{"formula": "La2CoAg", "sg": "#11", "xc": "r2SCAN", "formation energy [eV/atom]": -0.1}
{"formula": "InAl4P2As3", "sg": "#44", "xc": "PBEsol", "formation energy [eV/atom]": -0.4}
{"formula": "Ta3NbP4", "sg": "#8", "xc": "PET-OMAD-S (machine-learned potential)", "formation energy [eV/atom]": -0.8}
{"formula": "TlInAs2P4Se12", "sg": "#1", "xc": "HSE06", "formation energy [eV/atom]": -0.2}
{"formula": "Mg2BN2Br", "sg": "#15", "xc": "LAK", "remark": "doubtful: it includes the strain energy of another functional's geometry", "formation energy [eV/atom]": -1.3}
{"formula": "AgCu2GaS4", "sg": "Pmn21", "xc": "r2SCAN", "formation energy [eV/atom]": -0.4}
{"formula": "NbCuTe2", "sg": "#11", "xc": "r2SCAN+SOC", "remark": "doubtful: it includes the strain energy of another functional's geometry", "formation energy [eV/atom]": -0.4}
{"formula": "ScCoPtGa", "sg": "#216", "xc": "r2SCAN", "remark": "doubtful: it includes the strain energy of another functional's geometry", "formation energy [eV/atom]": -0.8}